Calculated properties

## initially bare TiN(100) slab with O in place of N at 2.8 per nm², recoil ejection of TiO from the surface, 11.07 eV recoil along the outward surface normal applied to TiO as a unit, bridging ligands included, 3 Ti-N, 1 Ti-O and 4 O-Ti surface bonds, Ti 0.22 Å beneath the topmost atom, 0.71 nm² supercell, T = 0 K, single MD trajectory
r2SCAN molecular dynamics results
TiO kinetic energy perpendicular to the surface at 9.24 fs: 9.79 eV
TiO kinetic energy perpendicular to the surface at 19.42 fs: 7.94 eV
TiO kinetic energy perpendicular to the surface at 30.68 fs: 5.68 eV
TiO kinetic energy perpendicular to the surface at 43.76 fs: 3.78 eV
TiO kinetic energy perpendicular to the surface at 59.07 fs: 2.73 eV
TiO kinetic energy perpendicular to the surface at 78.57 fs: 1.77 eV